{"compound": "hexagonal zirconium (Zr)", "space_group": "P63/mmc", "system": "interstitial boron atom (B_i), lowest-energy site, B coordinated by 6 Zr", "method": "DFT-r2SCAN", "minimum B-Zr distance [Å]": 2.33, "B offset from the nearest ideal Zr position [Å]": 2.27}